Simulation summary

crystal; symmetry; case; method; remark; result; experiment
GaAlAs2; -; (11-20) film, about 10 Å thick ({110} on the underlying cubic axes); PBE0@PBE; -; calculated E_g (direct) 2.358 eV; -
InGaS2; R3m; -; LDA; -; "calculated largest energy gap near the Fermi level 0.800 eV; calculated E_gap (HOMO-LUMO) 0.800 eV"; -
orthorhombic Ta2O5; No. 65; -; HSE06@PBE; -; calculated band gap E_g 3.94 eV; Ta2O5 (phase not stated): band gap 4.0 eV (approximate)
A-type Y2O3; No. 164; neutral O vacancy (4-fold site), Y-rich limit, 30-atom supercell; LDA; doubtful: it includes the strain energy of another functional's geometry; formation energy E_f 0.55 eV; -
ScAlN2; Pmmn; (010) surface, 4.4 Å film; PBEsol; -; E_surf 1.16 J/m^2; -
Na3AsSe4; P-421c; -; PBE; -; formation enthalpy -0.70 eV per atom; -
orthorhombic Ni2Cu3La; No. 65; -; PET-OMat-S (machine-learned potential); -; formation enthalpy -0.24 eV per atom; Ni2Cu3La (P6/mmm): formation enthalpy -107.5 kJ/mol, or -0.1857 eV/atom (298 K)
rhombohedral WSSe; No. 160; freestanding sheet, layer count 1; PBE; doubtful; EA 3.93 eV; -